Q: What does DFT-r2SCAN give for the 30° Shockley partial dislocation in gallium monoarsenide (F-43m) (Burgers vector 1/6⟨112⟩, line along ⟨110⟩, glide plane (111), core structure: glide set, with its core atoms paired along the line, dipole array with cores 19 Å apart) (remark: not checked against measurements)?
A: The d_min(Ga-As) at the As core is 2.40 Å, the largest Ga–As bond distance at the As core is 2.56 Å and the length of the As-As bond at the As dislocation core is 2.53 Å.